Calculated properties

| Crystal | Case | Functional | Remark | Thermochemical threshold energy at 0 K [eV] |
|---|---|---|---|---|
| gas-phase ion-pair formation e⁻ + MoO2Cl(NMe2) → MoO2Cl⁻ + NMe2⁺ (rearranged) + e⁻ | - | CCSD(T)//ωB97X-D3(BJ) | not checked against measurements; some of this molecule's thresholds have a large triples correction; a ground state's spin is unsure | 7.10 |
| gas-phase ion-pair formation e⁻ + MoCpH(CO) → MoCp(CO)⁺ + H⁻ + e⁻ | - | CCSD(T)//ωB97X-D3(BJ) | not checked against measurements; some of this molecule's thresholds have a large triples correction | 8.56 |
| the gas-phase dissociative electron attachment e⁻ + VH(NHMe)3 → V(NHMe)3 + H⁻ | - | r2SCAN-D4//ωB97X-D3(BJ) | not checked against measurements | 1.89 |
| dissociative electron attachment to gas-phase Zn(SiCl<sub>3</sub>)Cl forming SiCl<sub>3</sub>⁻ and ZnCl | - | CCSD(T)//ωB97X-D3(BJ) | not checked against measurements | 0.25 |
| the gas-phase dissociative electron attachment e⁻ + Sc(tBu)Cl2 → Sc(tBu)Cl + Cl⁻ | - | r2SCAN-D4//ωB97X-D3(BJ) | not checked against measurements | 1.82 |
| gas-phase dissociative ionization e⁻ + LaCl2(OSiMe3) → LaCl(OSiMe3) + Cl⁺ + 2 e⁻ | - | ωB97M-V//ωB97X-D3(BJ) | not checked against measurements | 18.36 |
| gas-phase dissociative ionization e⁻ + BH2(NMe2) → BH2 + NMe2⁺ (rearranged) + 2 e⁻ | - | PBE0-D3(BJ)//ωB97X-D3(BJ) | not checked against measurements | 11.40 |
| the gas-phase dissociative electron attachment e⁻ + SeMe(tBu) → SeMe⁻ + tBu | - | PBE0-D3(BJ)//ωB97X-D3(BJ) | not checked against measurements | 0.71 |
| gas-phase ion-pair formation e⁻ + Hf(NMe2)3(NSi2H6) → Hf(NMe2)3⁺ + NSi2H6⁻ + e⁻ | - | PBE0-D3(BJ)//ωB97X-D3(BJ) | not checked against measurements | 7.39 |
| gas-phase dissociative ionization e⁻ + V(OH)(OEt)3 → V(OEt)3⁺ + OH + 2 e⁻ | - | PBE0-D3(BJ)//ωB97X-D3(BJ) | not checked against measurements | 10.26 |
| gas-phase dissociative ionization e⁻ + Zr(GeH3)(NMe2)3 → Zr(NMe2)3 + GeH3⁺ + 2 e⁻ | - | B2GP-PLYP-D3(BJ)//ωB97X-D3(BJ) | not checked against measurements | 10.98 |
| the gas-phase dissociative electron attachment e⁻ + ZrH(vinyl)3 → ZrH(vinyl)2⁻ (rearranged) + C2H3 | - | ωB97M-V//ωB97X-D3(BJ) | not checked against measurements; a ground state's spin is unsure | 2.92 |
| dissociative electron attachment to gas-phase WCl<sub>4</sub>Br yielding WCl<sub>4</sub>⁻ + Br | - | CCSD(T)//ωB97X-D3(BJ) | not checked against measurements; some of this molecule's thresholds have a large triples correction | -0.15 |
| gas-phase dissociative ionization e⁻ + SeH(OSiMe3) → Se(OSiMe3) + H⁺ + 2 e⁻ | - | PBE0-D3(BJ)//ωB97X-D3(BJ) | not checked against measurements | 16.52 |
| the gas-phase dissociative electron attachment e⁻ + Ni(allyl)(hfac) → Ni(hfac)⁻ + allyl | hfac: hexafluoroacetylacetonato | r2SCAN-D4//ωB97X-D3(BJ) | not checked against measurements; the double hybrid and the other functionals disagree; a ground state's spin is unsure | 1.24 |
| gas-phase ion-pair formation e⁻ + Ti(NHtBu)(OMe)3 → Ti(OMe)3⁻ + NHtBu⁺ (rearranged) + e⁻ | - | r2SCAN-D4//ωB97X-D3(BJ) | not checked against measurements | 8.40 |
| the gas-phase dissociative ionization e⁻ + HfCl3(hmds) → HfCl3⁺ + hmds + 2 e⁻ | hmds: bis(trimethylsilyl)amido | r2SCAN-D4//ωB97X-D3(BJ) | not checked against measurements | 12.56 |
| gas-phase dissociative electron attachment e⁻ + NbF4(NEtMe) → NbF3(NEtMe)⁻ + F | - | B2GP-PLYP-D3(BJ)//ωB97X-D3(BJ) | not checked against measurements | 4.51 |
| the gas-phase dissociative electron attachment e⁻ + MgCpPh → MgCp⁻ + Ph | - | PBE0-D3(BJ)//ωB97X-D3(BJ) | not checked against measurements | 2.08 |
| gas-phase dissociative ionization e⁻ + SnCl3(OEt) → SnCl2(OEt) + Cl⁺ + 2 e⁻ | - | CCSD(T)//ωB97X-D3(BJ) | not checked against measurements | 16.54 |
| gas-phase dissociative ionization e⁻ + Sc(tBu)Cl2 → Sc(tBu)Cl + Cl⁺ + 2 e⁻ | - | CCSD(T)//ωB97X-D3(BJ) | not checked against measurements | 18.34 |
| gas-phase dissociative electron attachment e⁻ + Si(OH)2(OEt)2 → Si(OH)(OEt)2⁻ + OH | - | CCSD(T)//ωB97X-D3(BJ) | not checked against measurements | 4.47 |
| the gas-phase ion-pair formation e⁻ + BMe2(dmp) → BMe(dmp)⁺ + CH3⁻ + e⁻ | dmp: 3-dimethylaminopropyl | PBE0-D3(BJ)//ωB97X-D3(BJ) | not checked against measurements | 8.12 |
| gas-phase dissociative ionization e⁻ + Hf(OMe)4(py) → Hf(OMe)4 + pyridine⁺ + 2 e⁻ | py: pyridine | r2SCAN-D4//ωB97X-D3(BJ) | not checked against measurements | 9.49 |
| dissociative electron attachment to gas-phase MoCl<sub>5</sub>(NiPr<sub>2</sub>) forming NiPr<sub>2</sub>⁻ and MoCl<sub>5</sub> | - | r2SCAN-D4//ωB97X-D3(BJ) | not checked against measurements | 0.41 |
| the gas-phase dissociative ionization e⁻ + Pt(CO)2(NCMe) → Pt(CO)(NCMe)⁺ + CO + 2 e⁻ | NCMe: acetonitrile | PBE0-D3(BJ)//ωB97X-D3(BJ) | not checked against measurements | 8.65 |
| the gas-phase dissociative ionization e⁻ + Se(NMe2) → Se + NMe2⁺ (rearranged) + 2 e⁻ | - | ωB97M-V//ωB97X-D3(BJ) | not checked against measurements | 8.21 |
| Cl⁺ fragment ion production via e⁻ + YCl<sub>2</sub>(NiPr<sub>2</sub>) → YCl(NiPr<sub>2</sub>) + Cl⁺ + 2e⁻ in the gas phase | - | r2SCAN-D4//ωB97X-D3(BJ) | not checked against measurements | 18.45 |
| gas-phase dissociative electron attachment e⁻ + TiCl3(hfac) → TiCl2(hfac)⁻ + Cl | hfac: hexafluoroacetylacetonato | B2GP-PLYP-D3(BJ)//ωB97X-D3(BJ) | not checked against measurements | 0.36 |
| gas-phase dissociative electron attachment e⁻ + BMe2(CH2SiMe3) → BMe2⁻ + CH2SiMe3 | - | B2GP-PLYP-D3(BJ)//ωB97X-D3(BJ) | not checked against measurements | 4.47 |
| the gas-phase dissociative electron attachment e⁻ + CrO2(OEt)2 → CrO2(OEt)⁻ + OEt | - | r2SCAN-D4//ωB97X-D3(BJ) | not checked against measurements; the double hybrid and the other functionals disagree; a structure keeps a stray imaginary mode | 1.17 |
| gas-phase dissociative ionization e⁻ + La(NH2)(NEtMe)2 → La(NEtMe)2 + NH2⁺ + 2 e⁻ | - | PBE0-D3(BJ)//ωB97X-D3(BJ) | not checked against measurements | 14.98 |